Computed values

Calculations on B2 HfRu (uniaxial [111] strain of +3%, laterally clamped) with LAK yield a mean density of states in a window of roughly ±0.2 eV centred on EF of 0.152 states/eV per atom, an average vF of 7.038 10⁵ m/s, an E_strain of 14.14 meV atom⁻¹ and a uniaxial stress σ (positive in tension) of 8.576 GPa.
With optB86b-vdW, we obtain for CrSi2-type WAl2 a mean density of states in a window of roughly ±0.2 eV centred on EF of 0.749 states/eV per atom.
Calculations on tetragonal Ba2PdLi3Ga4 (space group P-4m2) with r2SCAN meta-GGA yield a mean density of states in a window of roughly ±0.2 eV centred on EF of 0.583 states/eV per atom.
With r2SCAN meta-GGA, we obtain for orthorhombic TaCu3Al (space group Cmcm) a mean density of states in a window of roughly ±0.2 eV centred on EF of 0.347 states/eV per atom, an isotropic shear modulus μ (Hill approximation) of 60.07 GPa, an aggregate Young's modulus Y (VRH) of 161.6 GPa, a Poisson's ratio νH in the Hill approximation of 0.345, an aggregate compressional wave velocity VP of 5.064 km s⁻¹ and a transverse elastic wave velocity in the polycrystal of 2.462 km s⁻¹.
Calculations on tetragonal TiCo4Ge3 (space group I4/mmm) with r2SCAN meta-GGA yield a mean density of states in a window of roughly ±0.2 eV centred on EF of 0.246 states/eV per atom, a spin polarization around the Fermi energy of 72.86 % and a maximum local spin moment of 1.082 Bohr magnetons.
Calculations on trigonal nickel disulfide (space group P-3m1) with vdW-DF-cx yield a mean density of states in a window of roughly ±0.2 eV centred on EF of 0.470 states/eV per atom, an average vF of 4.537 10⁵ m/s, an isotropic shear modulus μ (Hill approximation) of 41.99 GPa, an aggregate Young's modulus Y (VRH) of 106.3 GPa, an elastic stiffness coefficient c11 of 207.7 GPa and an elastic stiffness coefficient c12 of 67.45 GPa.
Calculations on tetragonal Nb5MoPt4 (space group P4/mmm) with DFT-LDA yield a mean density of states in a window of roughly ±0.2 eV centred on EF of 1.029 states/eV per atom.
With DFT (PBEsol), we obtain for Cu4Si (space group I4/m) a mean density of states in a window of roughly ±0.2 eV centred on EF of 0.258 states/eV per atom, an isotropic shear modulus μ (Hill approximation) of 55.45 GPa, an aggregate Young's modulus Y (VRH) of 149.9 GPa, an elastic stiffness coefficient c11 of 234.4 GPa, an elastic stiffness coefficient c12 of 137.7 GPa and an elastic stiffness coefficient c13 of 140.7 GPa.
With BEEF-vdW, we obtain for orthorhombic Mn2FeCo (space group Amm2) (biaxially strained by -0.5% in the (001) plane) a mean density of states in a window of roughly ±0.2 eV centred on EF of 1.323 states/eV per atom.
Calculations on TaRh2Al5 (space group I4/mmm) with AM05 yield a mean density of states in a window of roughly ±0.2 eV centred on EF of 0.175 states/eV per atom.
Calculations on In4NAs3 (space group P3m1) (+2% uniaxial strain along [0001]) with HSE06 hybrid DFT yield a mean density of states in a window of roughly ±0.2 eV centred on EF of 0.066 states/eV per atom, an E_strain of 3.347 meV atom⁻¹ and a uniaxial stress σ (positive in tension) of 2.124 GPa.
Calculations on rhombohedral BaIrRh2In4 (space group R-3m) (biaxially strained by +4.5% in the (11-20) plane) with DFT-LDA yield a mean density of states in a window of roughly ±0.2 eV centred on EF of 0.578 states/eV per atom.